Simulation summary

Q: What does HSE give for CaSb<sub>2</sub>Se<sub>2</sub>S<sub>2</sub> (R-3m)?
A: The calculated direct gap E<sub>g</sub>^dir is 1.01 eV.

Task: estimate the r²SCAN result for Mo<sub>4</sub>Ni<sub>3</sub>Al<sub>5</sub>B<sub>4</sub> (Pmmm).
Answer: bulk modulus 215 GPa

Q: What does r²SCAN give for Cu<sub>3</sub>AsS<sub>4</sub> (Pmn2<sub>1</sub>)?
A: The enthalpy of formation is -0.3 eV per atom.
Experiment gives Cu3AsS4 (Pmn21) a formation enthalpy of -179 kJ/mol (enargite, 298.15 K).

Q: What does r²SCAN give for K<sub>2</sub>Sn<sub>2</sub>O<sub>3</sub> (I2<sub>1</sub>3)?
A: The high-frequency dielectric constant is 4.74.

Task: estimate the r2SCAN+rVV10 result for AgAsSe (P-3m1).
Answer: D<sub>calc</sub> 5.87 g cm⁻³, E<sub>hull</sub> (compound itself excluded from the hull) 101 meV atom⁻¹, atomization energy per atom 2.98 eV per atom and density of states at the Fermi energy 0.02 per eV per atom

Task: estimate the Boltzmann equation in r2SCAN result for PtO<sub>2</sub> (C2/m) (temperature: 300).
Answer: average κ<sub>L</sub> (r2SCAN, 300 K) 69.6 W/m·K

Q: What does HSE give for TlSbO<sub>3</sub> (P-31c)?
A: The calculated VBM–CBM gap is 3.2 eV.

Q: What does GGA-PBE give for Pd2SnPo (P-6m2)?
A: The D<sub>calc</sub> is 9.97 g cm⁻³, the atomization energy per atom is 3.63 eV per atom and the density of states at the Fermi energy is 0.40 per eV per atom.

Q: What does r2SCAN+rVV10 give for LiGaI<sub>4</sub> (Pc)?
A: The D<sub>calc</sub> is 4.25 g cm⁻³ and the atomization energy per atom is 2.58 eV per atom.

Q: What does r²SCAN give for TiMoTc<sub>2</sub> (Fm-3m)?
A: The r2SCAN resistivity of a square wire of width 8 nm at 300 K is 32.8 micro-ohm cm.

Q: What does r²SCAN give for MgRh<sub>6</sub>P<sub>4</sub> (P-6m2)?
A: The D<sub>calc</sub> is 8.42 g cm⁻³, the E<sub>hull</sub> (compound itself excluded from the hull) is 32 meV atom⁻¹, the atomization energy per atom is 5.16 eV per atom and the density of states at the Fermi energy is 0.40 per eV per atom.

Q: What does r2SCAN+rVV10 give for KZn2Sb2 (No. 139)?
A: The enthalpy of formation is -0.3 eV per atom.

Q: What does r2SCAN+rVV10 give for SrWP<sub>2</sub> (P31m)?
A: The calculated direct gap E<sub>g</sub>^dir is 0.55 eV.

Task: estimate the r²SCAN result for In<sub>3</sub>Te<sub>4</sub>Cl (Cm).
Answer: high-frequency dielectric constant 7.25

Task: estimate the HSE result for Li<sub>4</sub>BaBi<sub>2</sub>Te (P4/mmm).
Answer: calculated direct gap E<sub>g</sub>^dir 0.87 eV

Q: What does r²SCAN give for Cs2Ta3ReO12 (R3m)?
A: The ion-clamped dielectric constant (r²SCAN) is 4.72.